According to DFT-LDA, hexagonal GaTe [P63/mmc] has a D(E) averaged from about 0.2 eV below to about 0.2 eV above EF of 0.019 states/eV per atom, a GH of 18.16 GPa, a modulus of elasticity (Hill average) of 45.28 GPa, a C11 of 78.91 GPa, a C12 of 22.65 GPa and a C13 of 12.15 GPa.

According to LAK, BaCl2 [P-62m] (-1.5% uniaxial strain along [11-20], other dimensions held) has a computed band gap of 5.17 eV.